Relaxed structures from a DFT study of interstitial H at the perfect screw dislocation in ZnTe (F-43m)

They can include metastable forms and reference structures, such as a clean host or a free molecule. Learned potentials proposed many of the starting structures, and made any amorphous part.

The defect in the dipole's cell (HTe288Zn288, net moment 1 μB), relaxed in r2SCAN:
577
Lattice="22.9788 -21.1906 2.1604 22.2197 21.1906 -2.162 0 0 17.2967" pbc="T T T"
Zn 32.45 11.053 -1.033
Te 14.899 10.082 -0.853
Te 29.93 10.227 -0.808
Zn 14.913 7.431 -0.744
Zn 17.396 10.969 -0.674
Te 17.389 13.616 -0.656
Zn 27.396 14.598 -0.666
Te 19.936 6.577 -0.557
Te 27.439 6.675 -0.601
Te 22.416 10.14 -0.591
Zn 24.908 11.049 -0.628
Te 24.901 13.698 -0.57
Zn 22.423 7.491 -0.529
Zn 19.879 14.518 -0.548
Zn 19.96 3.929 -0.376
Te 19.852 17.165 -0.397
Zn 22.331 18.082 -0.367
Te 22.234 20.725 -0.086
Zn 43.929 0.422 -0.04
Zn 25.047 0.471 -0.004
Te 15.208 -0.555 0.147
Zn 17.652 0.374 0.051
Zn 32.28 0.628 0.146
Zn 22.701 -3.109 0.33
Te 6.111 3.156 0.34
Te 27.721 -3.953 0.441
Zn 30.212 -3.054 0.52
Zn 38.764 3.884 0.48
Zn 15.23 -3.171 0.554
Zn 8.561 4.102 0.64
Te 36.28 2.96 0.703
Te 8.6 6.724 0.767
Te 32.825 -7.479 0.878
Zn 12.746 -6.666 0.959
Te 12.741 -4.036 0.966
Zn 33.726 7.508 0.979
Te 11.121 10.144 1.035
Zn 11.133 7.494 1.135
Te 33.719 10.157 1.087
Te 10.225 -7.488 1.245
Zn 35.326 -6.617 1.219
Te 35.307 -3.962 1.251
Te 31.192 6.754 1.323
Zn 13.639 10.973 1.273
Te 13.691 2.945 1.414
Zn 31.196 4.137 1.419
Zn 28.669 11.094 1.385
Zn 7.663 -3.084 1.545
Te 16.169 6.53 1.456
Te 18.657 10.091 1.501
Te 26.174 10.192 1.524
Te 28.67 13.742 1.467
Zn 16.127 14.495 1.495
Zn 37.808 -3.156 1.647
Zn 16.178 3.867 1.64
Te 23.691 6.631 1.642
Zn 18.661 7.439 1.581
Zn 26.177 7.545 1.565
Zn 21.149 11 1.567
Te 21.142 13.65 1.608
Zn 23.631 14.559 1.609
Te 5.15 -3.94 1.668
Te 28.736 3.145 1.73
H 32.571 0.51 1.763
Te 21.24 3.059 1.821
Zn 23.714 3.984 1.816
Te 23.602 17.209 1.767
Te 37.687 -0.523 2.043
Te 7.42 -0.414 1.971
Zn 40.17 0.391 2.121
Zn 2.472 0.473 2.078
Zn 28.716 0.495 2.116
Te 18.905 -0.511 2.238
Te 26.273 -0.428 2.197
Zn 13.819 0.313 2.208
Zn 21.358 0.424 2.173
Zn 24.089 -17.203 2.446
Zn 9.683 0.694 2.443
Te 21.615 -18.131 2.456
Te 23.967 -3.985 2.519
Zn 18.967 -3.151 2.531
Zn 4.843 4.042 2.515
Te 24.067 -14.559 2.63
Zn 26.446 -3.062 2.556
Te 40.077 3.021 2.581
Zn 19.038 -13.745 2.702
Zn 26.551 -13.641 2.695
Zn 21.524 -10.188 2.72
Te 21.516 -7.541 2.691
Zn 24.003 -6.63 2.678
Te 16.492 -4.063 2.708
Te 16.544 -14.648 2.829
Te 19.033 -11.096 2.793
Te 26.553 -10.996 2.752
Te 29.052 -7.444 2.813
Zn 16.506 -6.699 2.82
Te 31.573 -3.904 2.778
Te 9.87 3.254 2.832
Zn 29.048 -10.091 2.889
Zn 14.014 -10.201 3.019
Zn 31.562 -6.561 2.987
Zn 35.047 3.96 2.963
Te 14.007 -7.561 3.086
Te 35.011 6.61 3.084
Zn 11.501 -3.088 3.16
Zn 32.452 11.055 3.294
Te 36.612 -7.574 3.384
Zn 34.088 -3.123 3.435
Te 11.643 -0.497 3.434
Zn 32.307 0.756 3.366
Te 12.397 6.577 3.353
Zn 8.963 -6.577 3.456
Zn 12.444 3.925 3.465
Zn 29.926 7.59 3.518
Te 14.898 10.077 3.469
Te 29.932 10.229 3.525
Te 8.972 -3.919 3.634
Te 32.492 3.331 3.557
Zn 14.914 7.428 3.579
Zn 17.395 10.964 3.646
Te 27.442 6.678 3.722
Te 22.414 10.142 3.732
Zn 24.906 11.051 3.696
Te 17.391 13.612 3.662
Zn 27.394 14.599 3.66
Te 39.096 -4.05 3.792
Te 19.934 6.579 3.766
Zn 22.421 7.494 3.793
Te 24.899 13.7 3.755
Zn 19.88 14.519 3.773
Zn 3.868 -3.073 3.872
Zn 41.575 -3.142 3.94
Te 17.483 3.002 3.865
Zn 19.959 3.931 3.947
Zn 27.46 4.033 3.864
Te 19.858 17.167 3.925
Te 24.985 3.113 3.997
Zn 22.336 18.085 3.956
Te 41.495 -0.5 4.226
Te 3.729 -0.427 4.199
Zn 6.166 0.54 4.189
Te 22.239 20.729 4.232
Te 30.068 -0.352 4.281
Zn 36.558 0.353 4.332
Zn 43.957 0.429 4.262
Zn 25.059 0.477 4.333
Te 34.17 -0.683 4.427
Te 22.607 -0.463 4.368
Zn 17.652 0.376 4.377
Te 15.208 -0.554 4.472
Te 25.357 -18.083 4.583
Zn 20.341 -17.254 4.652
Te 20.231 -4.024 4.707
Zn 22.707 -3.104 4.656
Te 6.109 3.154 4.663
Te 20.314 -14.607 4.84
Zn 22.801 -13.691 4.803
Te 27.751 -3.921 4.757
Zn 30.239 -2.994 4.808
Zn 38.806 3.904 4.809
Te 27.816 -14.511 4.858
Te 22.796 -11.044 4.877
Zn 25.286 -10.131 4.904
Te 25.283 -7.482 4.854
Zn 20.257 -6.668 4.85
Zn 27.778 -6.574 4.941
Zn 15.231 -3.17 4.879
Zn 15.3 -13.733 5.03
Zn 17.778 -10.213 4.973
Te 17.77 -7.571 4.971
Te 36.327 2.975 5.007
Zn 8.559 4.098 4.964
Zn 30.303 -13.609 5.064
Te 15.279 -11.088 5.149
Te 30.31 -10.973 5.076
Te 8.597 6.72 5.091
Te 32.832 -7.502 5.199
Zn 32.829 -10.149 5.314
Zn 12.747 -6.665 5.285
Te 12.742 -4.035 5.291
Zn 33.737 7.503 5.302
Te 11.12 10.134 5.361
Te 33.72 10.151 5.413
Zn 11.13 7.486 5.461
Te 10.225 -7.486 5.572
Zn 35.375 -6.77 5.555
Te 35.405 -4.154 5.585
Zn 13.647 10.932 5.618
Te 13.689 2.945 5.739
Zn 31.171 4.106 5.743
Te 31.204 6.731 5.656
Zn 28.667 11.096 5.713
Te 16.166 6.53 5.781
Te 18.655 10.092 5.825
Te 26.173 10.192 5.848
Te 28.668 13.743 5.794
Zn 16.141 14.467 5.827
Zn 7.661 -3.084 5.87
Zn 18.659 7.439 5.904
Zn 26.176 7.544 5.887
Zn 21.146 11.002 5.891
Te 21.14 13.652 5.932
Zn 23.629 14.561 5.933
Te 5.149 -3.938 5.993
Zn 37.856 -3.189 5.978
Zn 16.175 3.868 5.963
Te 23.688 6.634 5.966
Te 21.24 3.062 6.144
Te 28.721 3.17 6.052
Zn 23.715 3.989 6.134
Te 23.601 17.211 6.094
Te 7.417 -0.414 6.295
Te 37.894 -0.552 6.395
Zn 2.476 0.474 6.399
Zn 28.797 0.544 6.399
Te 26.349 -0.415 6.511
Zn 13.817 0.313 6.532
Zn 21.359 0.427 6.5
Zn 40.325 0.397 6.454
Te 18.906 -0.508 6.564
Te 21.622 -18.126 6.777
Zn 24.094 -17.2 6.769
Te 23.986 -3.973 6.842
Zn 9.68 0.693 6.768
Zn 4.844 4.043 6.839
Zn 18.968 -3.149 6.856
Zn 26.47 -3.056 6.877
Te 40.105 3.021 6.909
Te 24.069 -14.556 6.953
Zn 19.051 -13.735 7.028
Zn 26.552 -13.641 7.018
Zn 21.532 -10.18 7.044
Te 21.525 -7.533 7.014
Zn 24.014 -6.621 7
Te 16.493 -4.061 7.033
Te 19.041 -11.087 7.118
Te 26.552 -10.996 7.075
Te 29.048 -7.45 7.133
Zn 16.507 -6.699 7.145
Te 31.56 -3.929 7.091
Te 16.558 -14.634 7.155
Zn 29.046 -10.097 7.211
Te 9.868 3.253 7.157
Zn 14.016 -10.201 7.345
Zn 31.561 -6.586 7.303
Zn 35.084 3.924 7.278
Te 14.007 -7.561 7.412
Te 35.005 6.576 7.407
Zn 11.5 -3.089 7.485
Zn 32.451 11.051 7.618
Te 36.632 -7.624 7.748
Zn 34.097 -3.312 7.691
Te 12.397 6.574 7.68
Zn 8.962 -6.576 7.782
Te 34.297 -0.678 7.833
Te 11.641 -0.498 7.758
Zn 12.443 3.923 7.79
Zn 29.927 7.582 7.843
Te 14.902 10.063 7.814
Te 29.933 10.22 7.848
Te 32.498 3.256 7.868
Zn 14.915 7.417 7.913
Te 8.97 -3.918 7.96
Te 27.44 6.679 8.048
Zn 17.399 10.956 7.978
Zn 24.904 11.052 8.02
Te 17.396 13.602 8
Zn 27.392 14.6 7.986
Te 39.119 -4.082 8.128
Te 19.931 6.582 8.091
Zn 22.418 7.495 8.117
Te 22.412 10.144 8.057
Te 24.897 13.701 8.08
Zn 19.882 14.513 8.104
Zn 3.867 -3.071 8.198
Zn 32.227 0.733 8.224
Te 17.48 3.004 8.189
Zn 27.448 4.039 8.206
Zn 41.59 -3.152 8.272
Te 24.981 3.111 8.318
Zn 19.956 3.933 8.269
Te 19.861 17.16 8.262
Zn 22.337 18.083 8.287
Te 3.728 -0.425 8.525
Zn 6.165 0.541 8.514
Te 41.549 -0.511 8.583
Zn 36.617 0.362 8.612
Zn 43.996 0.431 8.602
Zn 25.088 0.474 8.64
Te 22.251 20.726 8.576
Te 22.627 -0.461 8.682
Te 29.997 -0.428 8.669
Zn 17.647 0.377 8.699
Te 15.205 -0.554 8.796
Te 25.359 -18.082 8.908
Zn 20.359 -17.244 8.981
Te 20.236 -4.024 9.029
Zn 22.713 -3.103 8.978
Te 6.11 3.156 8.988
Zn 22.807 -13.687 9.129
Te 27.755 -3.933 9.085
Zn 38.804 3.886 9.135
Te 20.322 -14.6 9.166
Te 27.817 -14.51 9.182
Te 22.797 -11.041 9.202
Zn 25.287 -10.132 9.229
Te 25.282 -7.484 9.179
Zn 20.259 -6.669 9.173
Zn 15.229 -3.17 9.203
Zn 30.272 -3.091 9.19
Zn 17.776 -10.218 9.297
Te 17.77 -7.574 9.295
Zn 27.777 -6.585 9.266
Te 36.319 2.954 9.345
Zn 8.56 4.101 9.289
Zn 15.296 -13.746 9.357
Zn 30.303 -13.608 9.388
Te 30.31 -10.972 9.399
Te 8.598 6.722 9.415
Te 15.275 -11.099 9.474
Te 32.827 -7.5 9.523
Zn 32.83 -10.149 9.637
Zn 12.746 -6.666 9.609
Te 12.74 -4.036 9.615
Zn 33.734 7.488 9.627
Te 11.119 10.139 9.686
Te 33.718 10.139 9.734
Zn 11.131 7.491 9.785
Te 10.224 -7.49 9.896
Zn 35.36 -6.739 9.87
Te 35.374 -4.113 9.9
Zn 13.639 10.957 9.942
Te 31.204 6.706 9.975
Zn 28.668 11.09 10.036
Te 13.689 2.945 10.065
Zn 31.167 4.082 10.086
Te 16.167 6.529 10.115
Te 28.669 13.738 10.117
Zn 7.659 -3.083 10.196
Zn 18.66 7.438 10.233
Zn 26.172 7.546 10.213
Te 18.656 10.089 10.158
Te 26.172 10.192 10.171
Zn 21.147 11 10.219
Zn 16.133 14.476 10.152
Te 5.146 -3.938 10.32
Zn 37.852 -3.189 10.277
Zn 16.176 3.867 10.292
Te 23.687 6.631 10.288
Te 21.14 13.649 10.264
Zn 23.629 14.56 10.261
Te 28.713 3.15 10.38
Te 23.599 17.209 10.425
Te 21.236 3.06 10.464
Zn 23.709 3.986 10.458
Te 7.415 -0.413 10.622
Te 37.859 -0.57 10.71
Zn 2.484 0.474 10.732
Te 26.325 -0.427 10.846
Zn 21.359 0.424 10.81
Zn 40.292 0.38 10.768
Zn 28.765 0.531 10.8
Te 18.906 -0.511 10.881
Zn 13.815 0.314 10.857
Te 21.63 -18.126 11.108
Zn 24.1 -17.197 11.096
Zn 9.678 0.695 11.095
Te 23.982 -3.979 11.165
Zn 18.967 -3.152 11.177
Zn 26.467 -3.069 11.206
Te 40.092 3.007 11.239
Zn 4.846 4.044 11.165
Te 24.072 -14.555 11.279
Zn 26.555 -13.639 11.344
Te 21.521 -7.537 11.338
Zn 24.01 -6.626 11.326
Zn 19.046 -13.741 11.353
Te 19.037 -11.093 11.443
Te 26.553 -10.995 11.4
Zn 21.528 -10.184 11.368
Te 16.492 -4.065 11.355
Te 31.572 -3.928 11.444
Te 16.553 -14.647 11.481
Zn 29.048 -10.095 11.536
Te 29.049 -7.449 11.46
Zn 16.505 -6.702 11.468
Te 9.869 3.256 11.482
Zn 31.564 -6.585 11.634
Zn 35.04 3.919 11.641
Zn 14.013 -10.208 11.669
Te 14.005 -7.567 11.735
Te 34.26 -0.542 11.732
Te 34.997 6.573 11.735
Zn 11.498 -3.089 11.809
Zn 32.449 11.046 11.94
Zn 34.096 -3.136 11.994
Te 12.397 6.58 12.005
Te 36.617 -7.595 12.069
Zn 8.961 -6.579 12.105
Te 11.639 -0.498 12.083
Zn 12.444 3.927 12.115
Te 14.894 10.085 12.141
Te 32.469 3.244 12.226
Zn 14.911 7.433 12.238
Zn 29.929 7.564 12.171
Te 29.933 10.207 12.168
Te 8.969 -3.921 12.283
Zn 17.395 10.965 12.305
Zn 24.905 11.049 12.346
Te 17.386 13.612 12.329
Zn 27.393 14.6 12.307
Te 19.934 6.577 12.416
Te 27.437 6.675 12.369
Zn 22.421 7.491 12.443
Te 22.415 10.14 12.382
Te 24.9 13.698 12.404
Zn 19.875 14.517 12.431
Te 39.098 -4.075 12.45
Zn 3.864 -3.071 12.525
Te 17.483 2.999 12.514
Zn 27.44 4.036 12.535
Zn 41.572 -3.153 12.597
Zn 32.266 0.692 12.625
Te 24.972 3.107 12.639
Zn 19.959 3.929 12.596
Te 19.846 17.164 12.59
Zn 22.325 18.083 12.613
Zn 6.164 0.542 12.843
Te 41.52 -0.513 12.908
Te 3.727 -0.425 12.86
Zn 36.431 0.334 12.935
Zn 43.972 0.425 12.93
Te 22.228 20.725 12.907
Te 22.601 -0.469 13.002
Te 29.998 -0.426 13.022
Zn 17.65 0.373 13.02
Zn 25.052 0.47 12.966
Te 15.206 -0.557 13.118
Te 25.362 -18.081 13.235
Zn 20.347 -17.253 13.306
Zn 22.705 -3.109 13.3
Te 6.111 3.158 13.314
Te 20.228 -4.029 13.352
Te 27.744 -3.938 13.414
Te 20.316 -14.608 13.491
Te 27.819 -14.509 13.507
Zn 22.801 -13.692 13.453
Te 22.793 -11.046 13.527
Te 25.277 -7.489 13.504
Zn 20.253 -6.674 13.498
Zn 15.229 -3.173 13.526
Zn 30.256 -3.086 13.529
Zn 38.768 3.872 13.461
Zn 17.771 -10.223 13.622
Zn 25.284 -10.136 13.554
Te 17.765 -7.579 13.619
Zn 27.772 -6.589 13.593
Zn 8.561 4.105 13.614
Zn 15.289 -13.754 13.683
Zn 30.305 -13.605 13.713
Te 30.312 -10.968 13.724
Te 36.282 2.949 13.695
Te 8.6 6.727 13.74
Te 15.271 -11.105 13.798
Te 32.824 -7.492 13.85
Zn 12.744 -6.669 13.932
Te 12.739 -4.038 13.938
Zn 32.831 -10.141 13.962
Zn 33.721 7.488 13.956
Te 11.119 10.15 14.011
Zn 11.133 7.499 14.11
Te 33.714 10.14 14.058
Te 10.223 -7.494 14.218
Zn 35.342 -6.674 14.18
Te 35.336 -4.042 14.2
Te 31.196 6.697 14.307
Zn 13.63 10.998 14.264
Te 13.691 2.945 14.388
Te 16.169 6.528 14.433
Zn 28.667 11.093 14.352
Te 28.67 13.74 14.437
Zn 7.662 -3.083 14.519
Zn 31.159 4.066 14.453
Zn 26.174 7.54 14.54
Te 18.658 10.09 14.478
Te 26.174 10.188 14.495
Zn 21.149 10.999 14.542
Zn 16.12 14.498 14.477
Te 5.149 -3.938 14.642
Zn 37.821 -3.169 14.596
Zn 16.178 3.866 14.614
Te 23.688 6.629 14.613
Zn 18.662 7.438 14.556
Te 21.143 13.648 14.584
Zn 23.631 14.559 14.583
Te 28.692 3.153 14.705
Te 23.601 17.208 14.743
Te 21.239 3.058 14.791
Zn 23.714 3.983 14.788
Te 7.421 -0.413 14.945
Te 37.785 -0.554 15.01
Zn 21.352 0.422 15.138
Zn 40.231 0.377 15.081
Zn 2.466 0.472 15.061
Zn 28.718 0.533 15.109
Te 18.901 -0.514 15.206
Te 26.284 -0.432 15.16
Zn 13.819 0.313 15.181
Te 21.623 -18.13 15.432
Zn 24.094 -17.201 15.42
Zn 9.683 0.696 15.416
Te 23.968 -3.986 15.489
Zn 18.964 -3.154 15.502
Zn 26.45 -3.071 15.53
Zn 4.844 4.044 15.489
Te 24.069 -14.558 15.603
Te 40.078 3.007 15.56
Zn 19.035 -13.749 15.677
Zn 26.553 -13.641 15.668
Te 26.552 -10.997 15.725
Zn 21.522 -10.19 15.693
Te 21.515 -7.543 15.663
Zn 24.003 -6.632 15.65
Te 16.49 -4.067 15.679
Te 16.542 -14.657 15.805
Te 19.031 -11.099 15.767
Te 29.046 -7.45 15.785
Zn 16.502 -6.704 15.792
Te 31.566 -3.922 15.769
Te 9.871 3.256 15.805
Zn 29.047 -10.095 15.86
Zn 14.009 -10.21 15.993
Zn 31.557 -6.572 15.959
Zn 34.957 3.919 15.985
Te 14.003 -7.569 16.059
Zn 11.5 -3.089 16.132
Te 34.136 -0.462 16.074
Te 34.985 6.576 16.062
Zn 34.078 -3.041 16.303
Te 12.398 6.58 16.326
Te 36.594 -7.543 16.391
Zn 8.963 -6.578 16.427
Te 11.643 -0.498 16.406
Zn 12.445 3.927 16.438
Zn 29.921 7.591 16.482
Te 8.971 -3.92 16.606
Te 32.435 3.166 16.563
Te 39.071 -4.05 16.778
Zn 3.866 -3.073 16.846
Te 17.484 3 16.837
Zn 41.552 -3.145 16.923
Zn 27.454 4.031 16.879
Te 24.978 3.108 16.971
Te 41.462 -0.505 17.237
Te 3.73 -0.427 17.177
Zn 36.335 0.319 17.221
Zn 6.166 0.541 17.163
Te 22.595 -0.469 17.33
Te 29.915 -0.438 17.286
Te 25.358 -18.083 17.559
Zn 20.334 -17.257 17.627
Te 20.225 -4.031 17.677
Te 20.311 -14.611 17.813
Te 27.819 -14.508 17.832
Zn 22.798 -13.696 17.776
Te 25.27 -7.496 17.828
Zn 20.252 -6.675 17.822
Te 22.79 -11.051 17.85
Zn 17.768 -10.225 17.946
Zn 25.28 -10.142 17.877
Te 17.764 -7.58 17.943
Zn 27.764 -6.597 17.917
Zn 15.277 -13.757 18.005
Zn 30.305 -13.602 18.037
Te 30.314 -10.963 18.049
Te 15.268 -11.106 18.122
Zn 32.833 -10.132 18.289
